DFT results

| Formula | Symmetry | System | Method | Remark | Result |
|---|---|---|---|---|---|
| amorphous InGaZnO4 with 6.9 OH per nm² | - | surface Ga atom (bonded to 3 O, and to N of the adsorbate; 1.1 Å below the adsorbate-free surface's top heavy atom) beside the adsorbed product of the step O-H* + O-Hf(NMe2)3* → (O)2Hf(NMe2)2* + HNMe2 (earlier: Hf(NMe2)4 binds at O-H and loses NMe2 as HNMe2), coverage 0.86 per nm² | HSE06 ΔSCF on r²SCAN+rVV10 geometries | its lab check passed, but had no case like this; one small patch, and a learned potential made the glass; the surface is metastable, as it has a lower form; its calibration, in a metal, may not carry over; the product may have lower forms | BE(Ga 2p3/2) relative to E_vac of the surface prior to adsorption (single-line experimental calibration) 1122.22 eV |
| the gas-phase silylation Hf(N(CH3)2)3Cp + Si2H6 → Hf(N(CH3)2)2(SiH3)Cp + SiH3N(CH3)2 | - | - | transition-state theory with Eckart tunneling on ωB97M-V//ωB97X-D3(BJ) | not checked against measurements | log₁₀ of the second-order rate constant (cm³ molecule⁻¹ s⁻¹) in the infinite-pressure limit at 100 °C -28.7; log₁₀ of the second-order rate constant (cm³ molecule⁻¹ s⁻¹) in the infinite-pressure limit at 200 °C -26.3; log₁₀ of the second-order rate constant (cm³ molecule⁻¹ s⁻¹) in the infinite-pressure limit at 300 °C -24.7; log₁₀ of the second-order rate constant (cm³ molecule⁻¹ s⁻¹) in the infinite-pressure limit at 400 °C -23.5 |
| amorphous gallium zinc oxide with an atomic Ga:Zn ratio of 2:1 | - | Zn atom (neighbours O at 1.95, 1.99 and 2.01 Å; H at 1.76 Å; nearest metal Ga at 3.00 Å; 1.76 Å from the defect) at an O vacancy holding one H (charge 0; as H on metal; the missing O was bonded to 2 Ga and 1 Zn; nearest metals Ga at 1.8 Å, Zn at 2.0 Å, Ga at 2.4 Å, Ga at 2.6 Å and Zn at 3.2 Å) | HSE06 on r²SCAN geometries | a learned potential made the glass; it may ionize in a larger cell; this form is never the stable one in HSE06 | local s spin magnetization inside the PAW sphere 0.015 electrons; atomic p spin population (PAW sphere) 0.018 electrons; d contribution to the atomic spin moment inside the PAW sphere 0.005 electrons |
| otherwise H-passivated 4H-SiC(0001) surface with bilayer-high steps | - | reaction H(g) + CH3* → CH4(g) (abstraction by a radical) at a surface C atom at a step's edge, H on an adjacent C, 2.62 nm² surface cell | HSE06-D3(BJ)//r²SCAN+rVV10 | not checked against measurements | binding energy before reaction (negative if bound) 0.00 eV; energy of the adsorbed products relative to the separated reactants, before desorption -1.40 eV; desorption energy E_des (gaseous product) 0.18 eV |
| H-terminated Si(111) | - | reaction SiH3CH3(g) + H* → SiH2CH3* + H2(g) (exchange with a surface group; the two bonds swap partners) at a surface Si atom, slab model with a 1.15 nm² lateral cell | HSE06-D3(BJ)//r²SCAN+rVV10 | not checked against measurements | binding energy before reaction (negative if bound) -0.25 eV; energy change on going from the separated reactants to the separated products -0.35 eV; energy of the adsorbed products relative to the separated reactants, before desorption -0.40 eV; desorption energy E_des (gaseous product) 0.05 eV |
| clean AlN(10-10) surface | - | ordered monolayer of the thiol C12H10S (R-SH → RS* + H*, R = biphenyl-4-yl, H* on a surface anion), 2-molecule cell, 4.32 molecules/nm² | optB88-vdW on rev-vdW-DF2 geometries | this kind of calculation missed its lab check; such changes were mostly too negative | Φ_coated − Φ_uncoated (step in E_vac at zero band bending) -0.63 eV |
| BN | F-43m | C on N's site, charge +1, C3v symmetry, atom: the defect's C, with 3 B as neighbours | DFT-r2SCAN | the structure may be metastable in r2SCAN | largest principal self-force constant with all other atoms frozen 41.9 eV/Å²; on-site force constant along the intermediate principal axis (all other atoms fixed) 38.9 eV/Å²; on-site force constant along the softest direction (all other atoms fixed) 16.4 eV/Å² |
| amorphous In-Ga-Zn oxide (In:Ga:Zn = 1:4:1) | - | O atom (bonded to 2 In and 1 Ga; 3.52 Å from the defect) at interstitial H (charge -1; as a hydroxyl; nearest metals Ga at 2.5 Å, Ga at 2.6 Å, In at 2.8 Å, Ga at 2.8 Å and Ga at 3.6 Å) | DFT-r2SCAN | such values missed their lab check; a learned potential made the glass; metals trap two of the electrons, and in HSE06 such forms are almost never as stable as charge +1 | C_Q (e²qQ/h) of ¹⁷O 4.86 MHz; EFG asymmetry parameter η 0.63 |
| reaction Ir(EtCp)(cod)* → Ir(EtCp)* + cod* on Ir(111) precovered with 3.7 NH per nm² | - | 1.61 nm² cell, cod: 1,5-cyclooctadiene | r²SCAN+rVV10//rev-vdW-DF2 | the same calculation in rev-vdW-DF2 missed its lab check on clean surfaces' barriers; the layer has a lower arrangement that the search missed; the search may have missed a lower arrangement of the layer; only an estimate, as no saddle converged; it binds differently on the clean surface; DFT didn't follow the whole path; the clean surface's value is doubtful | change in transition-state energy from the clean surface, with both energies relative to the gas 0.71 eV |
| amorphous gallium zinc oxide with an atomic Ga:Zn ratio of 5:1 | - | O atom (bonded to 2 Ga and 1 Zn at 1.83 to 1.95 Å) (the lower in coupling of 2 such), defect-free quenched configuration #8 | LAK on r²SCAN geometries | such values missed their lab check; a learned potential made the glass | C_Q (e²qQ/h) of ¹⁷O 4.32 MHz |
| initially bare Rh(100), after adsorbing 10.5 N per nm² | - | reaction 1/2 N2(g) → N(surface), 1.15 nm² cell | rev-vdW-DF2//r²SCAN+rVV10 | r2SCAN+rVV10 missed its lab check; a rebuilt layer, which a real surface needn't reach; r2SCAN+rVV10's magnetism here may be an artefact | ΔEr averaged over coverage from 0 to this value -0.08 eV; average reaction energy from 7.0 per nm² to this coverage 0.86 eV |
| palladium silicide | P-62m | freestanding 1.68 nm (10-10) film, 21 atomic layers thick, terminated on each side by Pd 0.34 Å above the next Si plane before relaxation, current in the [1-210] direction at 300 K | DFT-r2SCAN | not checked against measurements | ballistic electrical conductance per unit transverse length 5.86 G₀/nm; G_ballistic/A 0.270 ×10¹⁵ S/m²; (G_bal/A)/(G_bal/A)_bulk 0.755; fraction of bulk conductivity at the same constant scattering time 0.542 |
| tetrakis(dimethylamino)tin(IV) adsorbed on clean palladium(111) | - | intact molecule, surface coverage 0.95 nm^-2 | vdW-DF2 | partly dissociated, with a bond stretched by over 18% | shortest bond length between an Sn atom of the adsorbate and an Pd atom of the surface 2.82 Å |
| the gas-phase silylation ReCl5 + SiH2Cl2 → Re(SiHCl2)Cl4 + HCl | - | - | PBE0-D3(BJ)//ωB97X-D3(BJ) | not checked against measurements; strong spin-orbit coupling is left out; an atom bridges the metal and another atom in the product | enthalpy of reaction at 298 K 30.2 kJ/mol |
| α-cristobalite SiO2(101) with 4.9 single silanols per nm² | - | gain peak (mostly the O-H stretch of hydrogen-bonded OH bonded to Si; the higher in wavenumber of 2 such) in the infrared difference spectrum (after less before, reacting groups only, field normal to the surface, 20 cm-1 line width) of the step Hf-O-H* + AlMe3 → Hf-O-AlMe2* + CH4 (earlier: HfCl4 binds at O-H and loses Cl as HCl, then H2O replaces the grafted group's Cl with OH, releasing HCl (three times)), 1.6 nm² cell | r²SCAN+rVV10 | not checked against measurements; the product may have lower forms | ΔIIR gained per cell (equal-height single line) 130 km/mol |
| RuAl | Pm-3m | C-N pair (interstitial C and interstitial N), CsCl type structure, 108-site supercell, 3.61 Å apart, sharing 1 host neighbour, C beside 2 Al and 4 Ru, N beside 2 Al and 4 Ru | RPBE on rescaled r²SCAN geometries | not checked against measurements | binding energy (positive for attraction) -0.053 eV |